compound, space group, method, result
Li2PbI4, Cmmm, r2SCAN+rVV10, bulk modulus 19 GPa
triclinic BiCu16Ga15Te16S16, "P1, triclinic", r2SCAN with spin-orbit coupling, spin splitting at the conduction edge in r2SCAN 4 meV; linear coefficient of the conduction edge's spin splitting in r2SCAN 0.36 eV Å; share of Rashba's pattern in the conduction edge's spins in r2SCAN 91 %; share of the conduction edge's spins on one axis in r2SCAN 59 %; overall share of the conduction edge's spins on one axis in r2SCAN 58 %; valley splitting of the valence edge in r2SCAN 0.000 meV